Computed values

Calculations on a C atom (bonded to H and 2 C; one of 3 alike) of intact adsorbed pyridine on α-cristobalite SiO₂(101) surface with 4.9 F atoms per nm² (θ = 0.61 nm⁻²) with PBEsol ΔSCF on r²SCAN+rVV10 geometries (remark: not checked against measurements) yield a core-level C 1s binding-energy shift (relative to C bonded to H and 2 C in gaseous pyridine, a mean over 3 such atoms) of 0.83 eV.